DFT results

CsGaS2-mC16 (space group C2/c), (001) surface, 11.0 Å film; DFT (PBE); surface energy: 0.36 J/m2